Mo1 O4 Zn1 (space group P-1) / DFT (r2SCAN) / ΔEf -1.98 eV atom⁻¹; vs lab value: formation enthalpy = -1139.7 kJ/mol
R-3c Cr2O3(0001) on R-3c Fe2O3(0001) / r²SCAN+rVV10 / ideal work of separation 3.46 J/m2 / minimum distance across the interface d_min 2.04 Å / interface dipole barrier 0.760 eV
t-HfO2(101) on rhombohedral RbErS2(0001) / r²SCAN+rVV10 / ideal work of separation 0.203 J/m2 / minimum distance across the interface d_min 3.01 Å / interface dipole barrier 0.634 eV
Mg4TiN4 (space group P-1), partner: Ag(111), face: (1 0 0) / r²SCAN+rVV10 / interfacial adhesion work W_adh with Ag(111) at the r²SCAN+rVV10 level 1.72 J/m2 / r2SCAN+rVV10 wetting ratio with Ag(111) 0.73 / γ_int with Ag(111) (r²SCAN+rVV10) 1.53 J/m2
cubic TaIr3(110) on rhombohedral B6P(01-12) / r²SCAN+rVV10 (remark: this method failed a lab check: work of separation) / ideal work of separation 4.17 J/m2
cubic AlP(110)/cubic ZrOS(110) / r²SCAN+rVV10 with HSE06 band edges / hole barrier from AlP into ZrOS 1.26 eV / electron barrier from ZrOS into AlP 0.0441 eV
tetragonal Sr3SiO5(101)/zinc-blende BN(110) / r²SCAN+rVV10 with HSE06 band edges / hole barrier from Sr3SiO5 into BN 0.00327 eV / electron barrier from BN into Sr3SiO5 -0.177 eV
a-ZrO2 with an AlY metal gate / DFT (r2SCAN) (remark: a learned potential made the glass; this method failed a lab check: effective work function on HfO₂) / effective work function of the metal on the dielectric 3.57 eV
In0.5Al0.5As0.5625P0.4375/In0.5Al0.5As on In0.5Al0.5As0.5625P0.4375(001) / HSE06+SOC / electron barrier from In0.5Al0.5As0.5625P0.4375 into In0.5Al0.5As -0.178 eV / hole barrier from In0.5Al0.5As0.5625P0.4375 into In0.5Al0.5As -0.243 eV / theoretical bandgap of In0.5Al0.5As0.5625P0.4375 1.90 eV / theoretical bandgap of In0.5Al0.5As 1.48 eV
P4/mmm NbIr(100) on Pnnm PtO2(100) / r²SCAN+rVV10 / minimum distance across the interface d_min 1.97 Å / interface dipole barrier -2.98 eV
C2/m In2Ge2O7(110) on C2/m Y2Si2O7(110) / r²SCAN+rVV10 with HSE06 band edges / hole barrier from In2Ge2O7 into Y2Si2O7 0.371 eV / electron barrier from Y2Si2O7 into In2Ge2O7 -2.37 eV
Cu2 O2 Sr1 (space group I4_1/amd) / DFT (r2SCAN) / modulus of rigidity 29 GPa / tensile modulus 79 GPa
Hf1 Se4 Ta1 (space group C2/m) / r²SCAN+rVV10 / magnetic moment per atom 0.00 μB per atom
R-3m MgCN2(01-12) on Fm-3m KCl(100) / r²SCAN+rVV10 with HSE06 band edges / hole barrier from MgCN2 into KCl 1.54 eV / electron barrier from KCl into MgCN2 -0.0277 eV
Pm-3m MgAu(111) on P-421m BaTe3(101) / r²SCAN+rVV10 (remark: this method failed a lab check: work of separation) / ideal work of separation 1.27 J/m2
GaN/AlN interface (substrate: Al0.625Ga0.375N(10−10)) / HSE06+SOC (remark: this method failed a lab check: barrier for holes) / hole barrier from GaN into AlN 0.916 eV; vs lab value: the interface of AlN with GaN: valence band offset = 0.8 eV (in size, film, GaN grown on AlN, MBE on SiC, UPS)
zinc-blende BN(110) on cubic LaAlO3(110) / r²SCAN+rVV10 / ideal work of separation 1.90 J/m2 / minimum distance across the interface d_min 1.49 Å / interface dipole barrier 2.39 eV
delafossite PtCoO2(01-12) on orthorhombic LaOS(110) / r²SCAN+rVV10 (remark: this method failed a lab check: work of separation) / ideal work of separation 1.19 J/m2
tetragonal CaHI(001) on kesterite-type Cu2ZnSnS4(001) / r²SCAN+rVV10 / ideal work of separation 0.340 J/m2 / minimum distance across the interface d_min 3.18 Å / interface dipole barrier -0.612 eV
cubic CdF2(110) on tetragonal BaWO4(001) / r²SCAN+rVV10 / ideal work of separation 0.744 J/m2 / minimum distance across the interface d_min 2.21 Å / interface dipole barrier -0.748 eV
cubic Ca(110)/monoclinic ScAl3N4(010) [wurtzite (11-20)] Schottky contact / r²SCAN+rVV10 with HSE06 band edges (remark: this method failed a lab check: a barrier's change between two metals on one substrate) / n-type Schottky barrier 2.03 eV / p-type Schottky barrier 3.01 eV
P4/mmm MnAl(001) on Fd-3m CoAl2O4(110), fit 2 / r²SCAN+rVV10 (remark: this method failed a lab check: work of separation) / ideal work of separation 1.66 J/m2
foordite SnNb2O6(100)/orthorhombic Ca2SiO4(010) / r²SCAN+rVV10 with HSE06 band edges / hole barrier from SnNb2O6 into Ca2SiO4 2.05 eV / electron barrier from Ca2SiO4 into SnNb2O6 -1.40 eV
hexagonal Ti3Se4(10-10) on monoclinic ScAl3N4(010) [wurtzite (11-20)] / r²SCAN+rVV10 (remark: this method failed a lab check: work of separation) / ideal work of separation 1.30 J/m2
hexagonal YGa2(0001)/hexagonal BN(0001) Schottky contact / r²SCAN+rVV10 with HSE06 band edges (remark: this method failed a lab check: a barrier's change between two metals on one substrate) / n-type Schottky barrier 0.918 eV / p-type Schottky barrier 4.60 eV
body-centered cubic Nb(110)/cubic CdTe(110) Schottky contact / r²SCAN+rVV10 with HSE06 band edges (remark: this method failed a lab check: a barrier's change between two metals on one substrate) / n-type Schottky barrier -0.236 eV / p-type Schottky barrier 1.53 eV
Al4 Fe3 Mn2 (space group I4/mmm) / DFT (r2SCAN) / volume per atom 13.0 Å³ per atom
CoSi in contact with InP(100) / DFT (r2SCAN) / interface energy E_int 1.40 J/m2
face-centered cubic Pd(111) on orthorhombic Sr2SnS4(010) / r²SCAN+rVV10 (remark: this method failed a lab check: work of separation) / ideal work of separation 1.39 J/m2
zinc-blende BN(110) on cubic ScNiBi(110) / r²SCAN+rVV10 / ideal work of separation 1.36 J/m2 / minimum distance across the interface d_min 2.01 Å / interface dipole barrier 1.18 eV
orthorhombic IrSi(011) on tetragonal SnO2(101) / r²SCAN+rVV10 (remark: this method failed a lab check: work of separation) / ideal work of separation 2.13 J/m2
cubic TaC(100) on tetragonal TlAlF4(001) / r²SCAN+rVV10 (remark: this method failed a lab check: work of separation) / ideal work of separation 0.342 J/m2